Computed values

With r2SCAN+rVV10, we obtain for the (100) surface of CoPt3Ni2 in C2/m (12.9 Å film) a density of states N(E) averaged over approximately E<sub>F</sub> ± 0.2 eV of 0.870 states/eV per atom, a spin polarization ratio near the Fermi energy of -55.95 % and a highest spin magnetic moment among all atomic sites of 2.181 Bohr magnetons.
With HSE06, we obtain for a neutral Ba vacancy in Ba2Ag4Bi3Sb in P-4m2 (30-atom cell) a density of states N(E) averaged over approximately E<sub>F</sub> ± 0.4 eV of 0.358 states/eV per atom.
With LDA, we obtain for the (0001) face of Co<sub>3</sub>Ga<sub>2</sub>Al<sub>2</sub> in R-3m, no. 166 (19.2 Å film) a vacuum work function of 5.1 eV.
With HSE06, we obtain for the (0 1 0) face of MgZn<sub>3</sub>S<sub>4</sub> in Cm, no. 8 (9.6 Å film) a mean nearest-neighbour distance of 2.315 angstrom, a slab thickness between the outermost nuclei of 8.113 angstrom and a shortest interatomic contact of 2.248 angstrom.
Calculations on Fe<sub>3</sub>Pt<sub>2</sub>Ni<sub>5</sub> in P4/mmm, no. 123 with SevenNet-0 (machine-learned potential) yield a lowest zone-center optical phonon frequency (negative if imaginary) of 39.04 cm-1.
Calculations on the (11-20) face of ScInSe<sub>2</sub> in R-3m, no. 166 (5.8 Å film) with MS2 yield a conduction band minimum below the vacuum level of 3.8 eV.
With OFR2, we obtain for RhSn in P6<sub>3</sub>/mmc, no. 194 a density of states N(E) averaged over approximately E<sub>F</sub> ± 0.2 eV of 0.381 states/eV per atom and an average v<sub>F</sub> of 7.832 10⁵ m/s.
With r2SCAN, we obtain for a substitutional ruthenium impurity at the iridium site (next to 6 Hf, 4 Ir and 2 Mg) in MgHf<sub>5</sub>Ir<sub>6</sub> in C2/m, no. 12 (1 in 12) a density of states N(E) averaged over approximately E<sub>F</sub> ± 0.4 eV of 0.487 states/eV per atom.